At the GGA-PBE level, AuSn8Sb [C222] (+3% biaxial strain in the (100) plane) shows a mean in-plane stress, positive in tension of 1.576 GPa. At the GGA-PBE level, AlNiS7Y3 [P6_3] (+1% biaxial strain parallel to (0001)) shows a mean in-plane stress, positive in tension of 0.982 GPa. According to GGA-PBEsol, tetragonal PbTiO3 [P4mm] (+2% biaxial strain in the (001) plane) (remark: doubtful) has a mean in-plane stress, positive in tension of 3.831 GPa. At the GGA-PBE level, Hf3S4Si4Zr [I4mm] (-1.6% biaxial strain parallel to (100)) shows a mean in-plane stress, positive in tension of -4.961 GPa. According to PET-OMat-S (machine-learned potential), Co5RhW2 [Amm2] ((100) in-plane biaxial strain of +3%, no out-of-plane cell relaxation) has a mean in-plane stress, positive in tension of 15.75 GPa. At the GGA-PBEsol level, ordered CdSe0.625Te0.375 [P3m1] ((0001) in-plane biaxial strain of -3%, no out-of-plane cell relaxation) shows a mean in-plane stress, positive in tension of -3.636 GPa. At the GGA-PBE level, F3HgRb [Pm-3m] ((001) in-plane biaxial strain of +3%, no out-of-plane cell relaxation) shows a mean in-plane stress, positive in tension of 2.888 GPa. According to GGA-PBEsol, Au3Cu4 [Imm2] (+1% biaxial strain in the (001) plane) (remark: doubtful) has a mean in-plane stress, positive in tension of 1.308 GPa. At the GGA-PBEsol level, AgLaSb2 [P4/nmm] (-2.4% biaxial strain parallel to (100)) shows a mean in-plane stress, positive in tension of -2.994 GPa. At the DFT-LDA level, CuKN2Ti [P-4m2] (-0.5% biaxial strain parallel to (001)) (remark: doubtful) shows a mean in-plane stress, positive in tension of -1.484 GPa. At the GGA-PBEsol level, BiGe2SbSe4Te [Cm] ((100) in-plane biaxial strain of -3.6%, no out-of-plane cell relaxation) shows a mean in-plane stress, positive in tension of -5.757 GPa. At the GGA-PBEsol level, Ge2Sb2Te5 [Cm] (+3% biaxial strain parallel to (001)) shows a mean in-plane stress, positive in tension of 2.678 GPa. At the DFT-LDA level, In2SbBi [P4mm] (+2.4% biaxial strain in the (110) plane) shows a mean in-plane stress, positive in tension of 1.297 GPa. According to GGA-PBE, γ-Co2O4Si (+3% biaxial strain parallel to (001)) (remark: doubtful) has a mean in-plane stress, positive in tension of 7.944 GPa. According to GGA-PBE, ordered Ge1.5Si1.5N4 [Pm] ((100) in-plane biaxial strain of +3%, no out-of-plane cell relaxation) has a mean in-plane stress, positive in tension of 12.82 GPa. At the GGA-PBE level, willemite-II N4Si3 (-1% biaxial strain parallel to (111)) shows a mean in-plane stress, positive in tension of -6.135 GPa. According to SCAN, RhCu [P-6m2] (-2% biaxial strain in the (0001) plane) has a mean in-plane stress, positive in tension of -10.04 GPa. According to GGA-PBEsol, GeSi3 [R3m] (-2% biaxial strain in the (0001) plane) has a mean in-plane stress, positive in tension of -4.400 GPa. At the GGA-PBEsol level, In5Sn [R32] (-2% biaxial strain in the (0001) plane) shows a mean in-plane stress, positive in tension of 0.373 GPa. According to r2SCAN meta-GGA, AuCaLaSi3 [Amm2] ((001) in-plane biaxial strain of -2.25%, no out-of-plane cell relaxation) has a mean in-plane stress, positive in tension of -4.466 GPa. According to GGA-PBEsol, ordered Si0.5Ge2.5N4 [Pm] (-3% biaxial strain parallel to (010)) has a mean in-plane stress, positive in tension of -13.29 GPa. According to GGA-PBEsol, ideal beta-cristobalite GeO2 (-1% biaxial strain parallel to (110)) has a mean in-plane stress, positive in tension of -1.682 GPa. At the GGA-PBEsol level, K2Si2O5 [I41/a] (-1% biaxial strain in the (110) plane) shows a mean in-plane stress, positive in tension of -0.574 GPa. At the SevenNet-l3i5 (machine-learned potential) level, CCrNTi [Cm] ((001) in-plane biaxial strain of +1.5%, no out-of-plane cell relaxation) shows a mean in-plane stress, positive in tension of 9.478 GPa.